First-principles data

Task: estimate the LDA result for antipolar o-Hf0.5Zr0.5O2 (Pbca) with 12.5% of cation sites occupied by Gd and 12.5% by Nb (stress-free, one quasi-random Hf12Zr12Gd4Nb4O64 cell) (remark: not checked against measurements).
Answer: energy relative to the polar Pca21 phase -11.9 meV per formula unit

Task: estimate the r2SCAN result for substitutional F on the C site in 4H-silicon carbide (4H polytype, charge 0, Cs symmetry, atom: the defect's F, with 1 Si as neighbours).
Answer: single-atom (Einstein) wavenumber (stiffest axis, with all other atoms held) 538 cm-1, single-atom (Einstein) wavenumber (middle axis, with all other atoms held) 265 cm-1 and single-atom (Einstein) wavenumber (softest axis, with all other atoms held) 237 cm-1

Q: What does r2SCAN+rVV10 give for the reaction O-H* + BCl3 → O-BCl2* + HCl (first ligand exchange) on OH-covered a-InGaZnO4 with 6.9 OH sites per nm² (1.16 nm² cell) (remark: one patch of a glass that a learned potential made; other bonds change too)?
A: The length of the new B-O bond in the product is 1.31 Å.

Q: What does PBEsol give for substitutional Sb on the Ti site in rock-salt titanium carbide in Fm-3m (remark: not checked against measurements)?
A: The isotropic principal value of the elastic dipole (positive if it expands the crystal) is 10.1 eV.

Task: estimate the HSE06 ΔSCF on r2SCAN+rVV10 geometries result for a surface Al atom (bonded to 6 O; 1.3 Å below the surface's top heavy atom; one of 7 alike) of clean α-Al2O3(0001) surface (remark: its calibration, in a metal, may not carry over).
Answer: core-level Al 2p3/2 binding energy (from the vacuum level, calibrated to one measured line) 78.53 eV

Task: estimate the r2SCAN result for a Zn atom (bonded to 5 O; 3.76 Å from the defect) at an O vacancy holding one H (charge -1; as H on metal; the missing O was bonded to 2 In and 2 Zn; nearest metals In at 1.3 Å, In at 1.7 Å, In at 2.8 Å, Zn at 3.8 Å and Ga at 3.8 Å) in amorphous In-Ga-Zn-O (In:Ga:Zn = 3:1:2) (remark: not checked against measurements; a learned potential made the glass; metals trap two of the electrons, and in HSE06 such forms are almost never as stable as charge +1; without the cell's charged background, about 0.2 eV higher per unit of positive charge; with the core hole its sign may differ).
Answer: initial-state Zn 1s binding-energy shift (relative to its element's mean in the defect-free film) -0.59 eV and initial-state Zn 1s binding-energy shift (relative to the same atom without the defect) -0.15 eV

Task: estimate the HSE06 result for Re on Hf's site in monoclinic HfO2 in P21/c (net spin 0 μB at charge -3 and 1 μB at charge -4, in a metastable form at charge -3) (remark: one charge is never the lowest (negative U); a lower electronic state was found; the host also self-traps holes; such values missed their lab check).
Answer: emission width at 0 K (hole capture at charge -4) 0.49 eV

Q: What does ωB97M-V/SMD//B3LYP-D4 with no outer waters give for the [Ce(HO2)(H2O)6]²⁺ complex in water (distorted square antiprismatic, doublet, ligand bound by 1 O and 1 OH, protonated at coordinated O; ligand, in any protonation state: peroxide)?
A: The Wiberg bond order from Ce to the ligand's O is 0.66, the Wiberg bond order from Ce to the ligand's OH is 0.28, the lowest Wiberg bond order from Ce to water is 0.28 and the highest Wiberg bond order from Ce to water is 0.30.